We ran PET-OMat-S (machine-learned potential) on Co3GeZn2 (#164) and found that its shear modulus (Hill average) is 76.45 GPa, its Young's modulus (Hill average) is 199.5 GPa, its elastic constant C11 is 293.2 GPa, its elastic constant C12 is 125.8 GPa, its elastic constant C13 is 96.47 GPa and its elastic constant C33 is 311.1 GPa.